| Compound | Case | Theory | Remark | Gibbs free energy of association of the separated reactants into the reactant complex at 25 °C [kJ/mol] | ΔG‡(TS1) vs. separated reactants (Si–O formation, 25 °C) [kJ/mol] | ΔG for forming the first intermediate, an adduct, from the separate reactants at 25 °C [kJ/mol] | ΔG(separated reactants → TS2) at 25 °C with 2 H transfers in TS2 [kJ/mol] | Second-intermediate free energy referenced to the free reactants (adduct, 25 °C) [kJ/mol] | G_rel of TS3 (Si–F formation + H transfer, 25 °C, zero at isolated reactants) [kJ/mol] |
|---|---|---|---|---|---|---|---|---|---|
| HF-mediated cleavage, with H3PO4, of the Si–N bond in the SiO_xN_y cluster Si(OSiH3)2(NH2)–NHSiH3 in aqueous solution | 3 further explicit waters, etchant at 1 mol/L, its parts already together, associative path | ωB97M-V/SMD//B3LYP-D4 | this method missed its lab check | 2.7 | 9.6 | -20.4 | 3.3 | -24.2 | 9.0 |